Calculated properties

actinium gallium oxide (AcGaO) in R-3m by r²SCAN+rVV10 → share of sunlight that a flat surface absorbs 66 %, plasmonic quality −ε1/ε2 at 1064 nm 0.00, reflectance at 1064 nm 39 %, transmittance of daylight through a film 10 nm thick 45 %, contrast of the reflectance between polarisations at 1064 nm 13 points, ratio of the second-greatest to the greatest of the three principal plasma energies 1
GaAl2 intermetallic in I4/mmm by DFT (r2SCAN) → share of sunlight that a flat surface absorbs 9 %, plasmonic quality −ε1/ε2 at 633 nm 2.02, reflectance at 633 nm 90 %, transmittance of daylight through a film 10 nm thick 6 %, contrast of the reflectance between polarisations at 633 nm 6 points, ratio of the second-greatest to the greatest of the three principal plasma energies 1
MoSe2S2 in R-3 by DFT (r2SCAN) → share of sunlight that a flat surface absorbs 68 %, transmittance of daylight through a film 200 nm thick 0.0 %, ratio of the second-greatest to the greatest of the three principal plasma energies 1, reflectance at 555 nm 31 %, plasmonic quality −ε1/ε2 at 555 nm 0.00, contrast of the reflectance between polarisations at 555 nm 17 points
SrIn2 intermetallic in P63/mmc by r²SCAN+rVV10 → share of sunlight that a flat surface absorbs 40 %, plasmonic quality −ε1/ε2 at 1064 nm 0.00, reflectance at 1064 nm 54 %, transmittance of daylight through a film 10 nm thick 14 %, contrast of the reflectance between polarisations at 1064 nm 5 points, ratio of the second-greatest to the greatest of the three principal plasma energies 1